DFT results

With optB88-vdW//rev-vdW-DF2, we obtain for H atom transfer from adsorbed C2H2 to the Si-terminated Mo3Si(110) surface, leaving CHC* (remark: the same calculation in rev-vdW-DF2 missed its lab check) a forward barrier Ea,fwd, referenced to the adsorbed reactant of 0.86 eV and an apparent activation barrier, referenced to the gas-phase reactant of -1.34 eV.
Calculations on the formation of CN* and adsorbed atomic carbon from CCN* on Ru/Si-terminated RuSi(110) (structure type CsCl) with RPBE//rev-vdW-DF2 yield a forward barrier Ea,fwd, referenced to the adsorbed reactant of 1.46 eV.
With r2SCAN+rVV10//rev-vdW-DF2, we obtain for the reaction CH2CCHC* → CHCCHC* + H* on Ni/Si-terminated NiSi(010) (axes b < a < c) (remark: the same calculation in rev-vdW-DF2 missed its lab check; the surface itself rearranges) a forward barrier Ea,fwd, referenced to the adsorbed reactant of 1.24 eV.
Calculations on the elementary step CCHC(C)CO* + * → CCHCC* + CO* on Ru(10-11) with optB88-vdW//rev-vdW-DF2 (remark: the same calculation in rev-vdW-DF2 missed its lab check) yield a forward barrier Ea,fwd, referenced to the adsorbed reactant of 0.51 eV.
Calculations on SiCl3(ads) → SiCl2(ads) + Cl(ads) on C54-TiSi2(131) (Si/Ti termination, a < b < c) with RPBE//rev-vdW-DF2 yield a forward barrier Ea,fwd, referenced to the adsorbed reactant of 0.07 eV.
With RPBE//rev-vdW-DF2, we obtain for splitting of CH3OH* into CH3* and OH* on the (110) face of molybdenum with preadsorbed fluorine at 7.1 × 10¹⁴ cm⁻² (supercell area of 1.12 nm²) (remark: the barrier may be too high, as the path starts above the reactants' lowest state; the layer rearranges into a higher form than its reference, and a lower one may exist) a forward barrier Ea,fwd, referenced to the adsorbed reactant of 1.34 eV, an apparent activation barrier, referenced to the gas-phase reactant of 1.22 eV and a ΔΔE_TS (covered − clean, each vs. gas phase) of 0.25 eV.
With rev-vdW-DF2, we obtain for the reaction BC* → B* + C* on Al-terminated θ-CuAl2(001) (remark: this method missed its lab check; the saddle has no imaginary mode on a rigid slab; the barrier may be too low, as DFT didn't follow the whole path) a forward barrier Ea,fwd, referenced to the adsorbed reactant of 1.80 eV.
Calculations on the dissociation step *Ti(NH2)F → *TiF + *NH2 on the (100) facet of TiN terminated by both N and Ti with RPBE//rev-vdW-DF2 (remark: the saddle is mainly another motion than the bond's breaking) yield a forward barrier Ea,fwd, referenced to the adsorbed reactant of 1.64 eV.